BiMnO3 [R3] by r2SCAN+U => site magnetic moment (max.) 3.84 μ_B, magnetization 0.75 T, magnitude of the spin polarization at the Fermi level 100 %; vs experiment: BiMnO3 (monoclinic perovskite, C2): ordered moment = 3.2 μB (for Mn, 20 K, neutron powder diffraction); BiMnO3 (perovskite): saturation moment per atom = 0.72 μB
NaRuP [P4/nmm], non-spin-polarized by r2SCAN => rigidity modulus 44 GPa, modulus of elasticity in tension 111 GPa
MoOF2 [Cc] by r2SCAN+U => site magnetic moment (max.) 1.07 μ_B, magnetization 0.00 T, energetic preference for ferromagnetism over the lowest-lying alternative ordering -4 meV per magnetic atom
CaY2H6 [I4/mmm] by r2SCAN => net magnetic moment μ 0.00 μ_B/atom
LiCoNbO4 [Imma] by r2SCAN+U => crystal density 4.66 g/cm³, energy above the convex hull of competing phases 72 meV per atom
GdFe3B2 [P6/mmm] by r2SCAN => K_0 166 GPa
Rb2Fe2O5 [C2/m] by r2SCAN+U => heat of formation -1.48 eV atom⁻¹
Li2GeF6 [P42/mnm] by r2SCAN => heat of formation -2.97 eV atom⁻¹
FeCl3 [R-3c] by r2SCANh => net magnetic moment μ 0.00 μ_B/atom
LiTl2BiF6 [Fm-3m] by HSE06 => calculated minimum direct band gap 5.23 eV
LuSc2Ni4Sb3 [P3m1] by PBE => crystal density 7.87 g/cm³, energy above the convex hull of competing phases 85 meV per atom, crystal binding energy relative to isolated atoms 4.66 eV atom⁻¹, Fermi-level density of states 0.23 per eV per atom
CaBi2 [Cmcm] by derived from the RPA on formation and cohesion (on PBEsol's orbitals) => random-phase approximation (RPA) formation energy E_f normalized per Ca atom -1.70 eV
CaGd3SbO4 [Cm] by PBE => crystal density 6.69 g/cm³, energy above the convex hull of competing phases 9 meV per atom, crystal binding energy relative to isolated atoms 5.97 eV atom⁻¹
NdVO4 [I41/amd] by HSE06 (remark: 4f levels left out) => calculated minimum direct band gap 4.52 eV; vs experiment: optical gap = 3.72 eV (zircon, single crystal, 298 K, direct, from Urbach-edge fit, optical absorption)
LaYP2 [R-3m] by r2SCAN => V/N 25.4 Å^3/atom
PoTe2 [P-3m1] by r2SCAN+rVV10 => heat of formation -0.02 eV atom⁻¹
Li2FeO3 [Fdd2] by r2SCAN+U => energetic preference for ferromagnetism over the lowest-lying alternative ordering -9 meV per magnetic atom
MgTlBi [P4/nmm] by r2SCAN+rVV10 => K_0 31 GPa
SrCrSiO4 [C2/c] by r2SCAN => site magnetic moment (max.) 2.97 μ_B, magnetization 0.00 T, energetic preference for ferromagnetism over the lowest-lying alternative ordering -21 meV per magnetic atom
LiYS2 [R-3m] by r2SCANh => net magnetic moment μ 0.00 μ_B/atom
CsMoCl4 [Cmcm] by r2SCAN+rVV10 => V/N 31.5 Å^3/atom
MnCl2 [Pbcn] by r2SCAN+U+rVV10 => net magnetic moment μ 0.00 μ_B/atom
BaSiF6 [R-3m] by PBE => crystal density 4.23 g/cm³, energy above the convex hull of competing phases -90 meV per atom, crystal binding energy relative to isolated atoms 5.19 eV atom⁻¹; vs experiment: density = 4.29 g/cm³ (294 K)
K2NaAlBi2 [Ibam] by r2SCAN+rVV10 => heat of formation -0.49 eV atom⁻¹
Cs4Sn5 [I4] by r2SCAN+rVV10 => heat of formation -0.25 eV atom⁻¹
Ge(TeO3)2 [P2_1/c] by PBE => crystal density 4.92 g/cm³, energy above the convex hull of competing phases -11 meV per atom, crystal binding energy relative to isolated atoms 4.23 eV atom⁻¹
HfCoSn [P-62m] by r2SCAN => rigidity modulus 80 GPa, modulus of elasticity in tension 203 GPa
Li2LaPd2 [I4/mmm] by PBEsol => crystal density 6.40 g/cm³, Fermi-level density of states 0.35 per eV per atom
Ta3Os [I4/mmm] by PBE => heat of formation -0.27 eV atom⁻¹
Zr3Rh2PtSn3 [P-62m] by r2SCAN => heat of formation -0.80 eV atom⁻¹
HoIr [Pm-3m] by PBE => K_0 136 GPa
Ag2BaSnSe4 [I222] by HSE06 => calculated minimum direct band gap 1.13 eV